DFT results

* CdFe₈Mg₃ (No. 160), double counting: fixed, bands: r2scan, kelvin: 600, wavelength: 5000: r²SCAN+DMFT at 600 K with a fixed double counting paramagnetic gap from the DMFT optics calculation 0.0 eV, R(5000 nm) from DMFT 86 %, α(5000 nm) from DMFT 31.9 per μm, DMFT optical spectral weight below 0.5 eV relative to band theory 90 %, α_sol (flat surface, DMFT) 34.9 %, daylight transmittance of a 10 nm film of the metal from dynamical mean-field theory 24 %
* Al₄FeMn₃ (No. 123), u: 0.5, j: 0.0, double counting: fixed, kelvin: 600, wavelength: 555: r²SCAN+DMFT at 600 K with U = 0.5 eV, J = 0 eV and a fixed double counting paramagnetic gap from the DMFT optics calculation 0.0 eV, R(555 nm) from DMFT 48 %, α(555 nm) from DMFT 60.8 per μm, DMFT optical spectral weight below 0.5 eV relative to band theory 94 %, fraction of incident solar energy absorbed by the flat metal surface in DMFT 40 %, daylight transmittance of a 10 nm film of the metal from dynamical mean-field theory 31 %
* SmTi4N6 (C2/m), double counting: following, bands: r2scan, kelvin: 600, wavelength: 633: r²SCAN+DMFT at 600 K with no U on the anions (remark: 4f levels left out) paramagnetic gap from the DMFT optics calculation 0.0 eV, R(633 nm) from DMFT 33 %, α(633 nm) from DMFT 16.3 per μm, DMFT optical spectral weight below 0.5 eV relative to band theory 93 %, fraction of incident solar energy absorbed by the flat metal surface in DMFT 67 %, T_vis of a 10 nm film from DMFT 43 %
* Mn₃Sn (No. 225), double counting: fixed, bands: r2scan, kelvin: 600, wavelength: 5000: r²SCAN+DMFT at 600 K with a fixed double counting paramagnetic gap from the DMFT optics calculation 0.0 eV, R(5000 nm) from DMFT 79 %, α(5000 nm) from DMFT 21.7 per μm, DMFT optical spectral weight below 0.5 eV relative to band theory 77 %, α_sol (flat surface, DMFT) 46.3 %, daylight transmittance of a 10 nm film of the metal from dynamical mean-field theory 27 %; vs experimental value: Mn3Sn (P63/mmc): band gap = 0 eV (a metal, no gap)
* Cu₃Mn (No. 221): r²SCAN+DMFT at 600 K with a fixed double counting paramagnetic gap from the DMFT optics calculation 0.0 eV, DMFT optical spectral weight below 0.5 eV relative to band theory 122 %, R(5000 nm) from DMFT 86 %, α_sol (flat surface, DMFT) 31.2 %
* HfN₅Ti₅ (No. 8), double counting: following, bands: r2scan, kelvin: 600, wavelength: 5000: r²SCAN+DMFT at 600 K with no U on the anions paramagnetic gap from the DMFT optics calculation 0.0 eV, R(5000 nm) from DMFT 86 %, α(5000 nm) from DMFT 29.6 per μm, DMFT optical spectral weight below 0.5 eV relative to band theory 100 %, α_sol (flat surface, DMFT) 34.6 %, daylight transmittance of a 10 nm film of the metal from dynamical mean-field theory 31 %
* Co₃FeNi₃ (No. 146), double counting: fixed, bands: r2scan, kelvin: 600, wavelength: 5000: r²SCAN+DMFT at 600 K with a fixed double counting paramagnetic gap from the DMFT optics calculation 0.0 eV, R(5000 nm) from DMFT 90 %, α(5000 nm) from DMFT 45.9 per μm, DMFT optical spectral weight below 0.5 eV relative to band theory 72 %, α_sol (flat surface, DMFT) 26.4 %, daylight transmittance of a 10 nm film of the metal from dynamical mean-field theory 23 %
* Fe2Ir (I4/mmm), double counting: fixed, bands: r2scan, kelvin: 600, wavelength: 5000: r²SCAN+DMFT at 600 K with a fixed double counting paramagnetic gap from the DMFT optics calculation 0.0 eV, R(5000 nm) from DMFT 88 %, α(5000 nm) from DMFT 38.2 per μm, DMFT optical spectral weight below 0.5 eV relative to band theory 57 %, α_sol (flat surface, DMFT) 28.9 %, daylight transmittance of a 10 nm film of the metal from dynamical mean-field theory 16 %
* MnZn₈ (No. 139), double counting: fixed, kelvin: 600, wavelength: 250: r²SCAN+DMFT at 600 K with a fixed double counting paramagnetic gap from the DMFT optics calculation 0.0 eV, R(250 nm) from DMFT 75 %, α(250 nm) from DMFT 143.4 per μm, DMFT optical spectral weight below 0.5 eV relative to band theory 129 %, fraction of incident solar energy absorbed by the flat metal surface in DMFT 26 %, daylight transmittance of a 10 nm film of the metal from dynamical mean-field theory 13 %
* Ba3FeRu2O9 (P63/mmc), double counting: following, bands: pbesol, kelvin: 600, wavelength: 633: PBEsol+DMFT at 600 K with no U on the anions paramagnetic gap from the DMFT optics calculation 0.0 eV, R(633 nm) from DMFT 18 %, α(633 nm) from DMFT 9.4 per μm, DMFT optical spectral weight below 0.5 eV relative to band theory 52 %, fraction of incident solar energy absorbed by the flat metal surface in DMFT 76 %, daylight transmittance of a 10 nm film of the metal from dynamical mean-field theory 71 %
* AsMnNa (No. 129): r²SCAN+DMFT at 600 K with no U on the anions and a fixed double counting (remark: as a metal, which may be false) paramagnetic gap from the DMFT optics calculation 0.0 eV, R(5000 nm) from DMFT 53 %, α_sol (flat surface, DMFT) 64.7 %